Computed values

Crystal & Symmetry & System & Method & Remark & Result \\
\hline
trigonal BaMn$_2$F$_6$ & P-31m & (11-20) face, terminated by 2 F over F, from the bulk band edges & r2SCAN+U & - & E$_{vac}$ − E$_{VBM}$ 5.59 eV \\
Mn2As2O7 & C2/m & (110) surface, ending in 2 O over Mn & r2SCAN+U & - & surface formation energy 0.57 J m-2 \\
CuPt2S4 & P2/m & (010) surface, ending in Cu2S2 over Pt, from the bulk band edges & HSE06 & - & EA 5.44 eV \\
NZP-type rubidium zirconium phosphate & - & V$_{\mathrm{Rb}}$, at the chemical potential limit most favorable to the defect & r2SCAN with HSE06 band edges & further charges may be stable & ΔE$_f$(q = 0) with the Fermi energy at the VBM 1.41 eV; ΔE$_f$(q = -1) with the Fermi energy at the VBM 2.61 eV \\
wurtzite indium(III) antimonide & - & H$_{\mathrm{i}}$, at the chemical potential limit most favorable to the defect & r2SCAN+rVV10 with HSE06 band edges & - & ΔE$_f$(q = +1) with the Fermi energy at the VBM 1.58 eV; ΔE$_f$(q = 0) with the Fermi energy at the VBM 1.95 eV; ΔE$_f$(q = -1) with the Fermi energy at the VBM 2.32 eV \\
Li2SnF6 & P42/mnm & (110) surface, ending in F (out of 3 F) over 2 F (out of 3 F) and Li4Sn2F6 & r2SCAN & - & position of filled surface states above the valence band edge 0.65 eV; tensile surface stress τ averaged over in-plane directions 0.3 N/m \\
triclinic Y$_2$MoO$_3$(SeO$_3$)$_3$ & P-1 & V$_{\mathrm{Y}}$, most favourable growth environment for this defect, position 2i, (x, y, z) = (0.27, 0.36, 0.49) & r2SCAN with HSE06 band edges & further charges may be stable & ΔE$_f$(q = +1) with the Fermi energy at the VBM 3.49 eV; ΔE$_f$(q = -1) with the Fermi energy at the VBM 5.40 eV; ΔE$_f$(q = -2) with the Fermi energy at the VBM 7.12 eV; ΔE$_f$(q = -3) with the Fermi energy at the VBM 9.04 eV \\
cubic ScCo$_3$C & Pm-3m & (110) face, terminated by 2 Co over ScCoC & r2SCAN & - & work function 4.24 eV \\